DFT results

HSE06 ΔSCF on r²SCAN geometries gives an O atom (neighbours Zn at 1.86 Å (which has 3 O), In at 2.03 Å (4 O), In at 2.19 Å (6 O); 2.82 Å from the defect) at an O vacancy (charge +2; the missing O was bonded to 2 In and 1 Ga; nearest metals In at 2.4 Å, In at 2.5 Å, Ga at 2.9 Å, Ga at 3.0 Å and Zn at 3.1 Å) in amorphous InGaZnO4 of low density (5.53 g/cm³) (remark: not checked against measurements; a learned potential made the glass; without the cell's charged background, about 0.2 eV higher per unit of positive charge) an O 1s chemical shift in binding energy, referenced to the average of all O sites in the defect-free film of 0.44 eV.
HSE06 ΔSCF on r²SCAN+rVV10 geometries predicts that an O atom (in C3H9O3Si; bonded to H and O; accepting an H bond from O, donating an H bond to O) of the adsorbed product of the step O-SiMe3* + O3 → O-SiMe2(CH2-OOOH)* (earlier: SiMe3(NMe2) binds at O-H and loses NMe2 as HNMe2) on hydroxylated α-cristobalite SiO2(101) (single silanols, 4.9 OH/nm²) (0.61 nm⁻² coverage) (remark: not checked against measurements; the product may have lower forms; less sure, as electrons probably drifted into a level that the hole pulls down) has a ΔBE(O 1s) vs. O bonded to O in O3(g) of -1.87 eV.